Computed values

Crystal; Symmetry; Case; Method; Result
rhombohedral Zr2InC; R-3m; neutral Zr_In defect, 52-atom cell; DFT (PBEsol); density of states within about 0.4 eV of the Fermi level 0.446 states/eV per atom
tetragonal Sr2Ca2Mg; I4/mmm; (110) face, 11.7 Å film; r2SCAN meta-GGA; density of states within about 0.2 eV of the Fermi level 1.029 states/eV per atom
hexagonal Ca3CuIn3Si2; P-62m; (10-10) face, 12.5 Å film; DFT-LDA; work function 3.28 eV
FePtMn6; P-6m2; -; PBEsol+DMFT; "largest lasting moment of a d shell in the paramagnet 0.466 μB; largest instantaneous moment of a d shell 2.089 μB; mass enhancement of the quasiparticles 1.535"
rhombohedral ordered Cd0.4Zn0.6S0.6Se0.4; R3m; -; HSE06 hybrid DFT; volume 23.4 Å³/atom
rhombohedral B3N2As; R32; -; rVV10; formation energy -0.51 eV/atom
orthorhombic Hf6MnZn5; Immm; -; DFT (PBEsol); "density of states within about 0.4 eV of the Fermi level 0.485 states/eV per atom; shear modulus (Hill average) 55.69 GPa; Young's modulus (Hill average) 146.7 GPa; Poisson's ratio (Hill average) 0.317; longitudinal speed of sound in a polycrystal 4.190 km/s; transverse speed of sound in a polycrystal 2.167 km/s"
orthorhombic Cs4Au2AsBi; Amm2; Sn_Bi defect, 1 in 4; SOGGA; "net spin moment of the cell 1 μB; largest spin moment on one atom 0.193 μB"